DFT results

[HSE06] beta-gallium oxide, Sb on the Ga site, charge +1, spin 1/2, on the Ga site with 6 O at a mean 2.00 Å, about Cs symmetry, nucleus: Sb with 6 O at 2.05 to 2.17 Å, part of the defect and with the most spin (remark: this charge is never the stable one): quadrupole coupling eQVzz/h of ¹²¹Sb = -52.9 MHz, field-gradient asymmetry η = 0.57, net spin on the atom (in its Voronoi cell) = 0.282 electrons, net s spin on the atom (in its PAW sphere) = 0.367 electrons, net p spin on the atom (in its PAW sphere) = -0.013 electrons, net d spin on the atom (in its PAW sphere) = -0.005 electrons